- rhombohedral Br3 Cl3 Cu2 Zr1 (space group R3): r2SCAN+D4 enthalpy of formation -1.23 eV per atom
- rhombohedral Bi1 Cs4 Na1 Se1 (space group R3m): hybrid DFT (HSE06) enthalpy of formation -0.67 eV per atom
- orthorhombic Cd3 Lu1 Mg3 Sc1 (space group Pmm2): DFT (r2SCAN) enthalpy of formation -0.22 eV per atom
- Ce2SbON (space group P42/mmc): DFT (r2SCAN) enthalpy of formation -2.23 eV per atom